SnY<sub>2</sub>Te<sub>4</sub> (P-1, #2), C2/m order by hybrid DFT (HSE06) -> computed VBM–CBM gap 0.89 eV
ZrGe<sub>4</sub>SiN<sub>8</sub> (I-4, #82) by SCAN+rVV10 -> mean atomic volume 11.7 Å³ per atom
SrNiO3 (P63mc) by DFT (PBEsol) -> ΔE<sub>f</sub> -1.78 eV/atom
AlGa<sub>4</sub>Co<sub>5</sub> (P4/mmm, #123), +1.5% uniaxial strain along [110], other dimensions held by r2SCAN+rVV10 -> total energy per atom referenced to zero strain 2.933 meV per atom, σ (uniaxial, tension positive) 5.245 GPa